Computed values

rev-vdW-DF2 run on reaction Rh(Me-amd)(CO)2* → Rh(Me-amd)(CO)* + CO* on Rh(111) precovered with 11.4 Al per nm², 1.57 nm² cell, Me-amd: N,N'-dimethylacetamidinate (remark: this method missed its lab check on clean surfaces' barriers; the layer has a lower arrangement that the search missed; the barrier may be far too high, as the path may not begin at the reactant's lowest pose; the surface itself rearranges; the search may have missed a lower arrangement of the layer; only an estimate, as no saddle converged) finished: energy of the transition state relative to the gas-phase reactant = -3.23 eV
optB88-vdW//rev-vdW-DF2 run on the reaction CH3CH(CH3)OH* → CH3C(CH3)OH* + H* on Mo(110) precovered with 3.6 PF3 per nm², 1.12 nm² cell (remark: the same calculation in rev-vdW-DF2 missed its lab check on clean surfaces' barriers; any barrier to entering the layer is left out) finished: energy of the transition state relative to the gas-phase reactant = -0.43 eV
optB88-vdW//rev-vdW-DF2 run on BH₃* → BH₂* + H* on Ru(101̄5) with 2.4 Me-amd per nm², 1.69 nm² cell, Me-amd: N,N'-dimethylacetamidinate (remark: the same calculation in rev-vdW-DF2 missed its lab check on clean surfaces' barriers; any barrier to entering the layer is left out) finished: energy of the transition state relative to the gas-phase reactant = -2.35 eV